Simulation summary

GdCd₂ in P6/mmm, #191; DFT (r2SCAN); net magnetic moment μ: 2.58 μ_B/atom